Calculated properties

Q: What does r2SCAN+rVV10 with HSE06 band edges give for a vanadium dopant on a Zn site in CdZnSe2 [Cm] (site 2a at 0.49 0 0.48, in the growth that favours it most)?
A: The defect formation enthalpy with the Fermi energy at midgap is 0.80 eV.

Task: estimate the r2SCAN with HSE06 band edges result for a Zr dopant on a La site in RbLaW2O8 [C2/m] (remark: further charges may be stable).
Answer: number of unpaired electrons in the +1 charge state 0.00, number of unpaired electrons in the 0 charge state 1 and number of unpaired electrons in the -1 charge state 0.00

Task: estimate the r2SCAN with HSE06 band edges result for interstitial Co in polar orthorhombic ZrO2 (remark: further charges may be stable).
Answer: number of unpaired electrons in the +4 charge state 1, number of unpaired electrons in the +3 charge state 0.00, number of unpaired electrons in the +1 charge state 2, number of unpaired electrons in the 0 charge state 1 and number of unpaired electrons in the -1 charge state 0.00

Task: estimate the r2SCAN with HSE06 band edges result for an In dopant on a Sn site in Sn2O(SO4) [P-42_1c] (site 8e at 0.02 0.29 0.76, in the growth that favours it most).
Answer: defect formation enthalpy with the Fermi energy at midgap 1.21 eV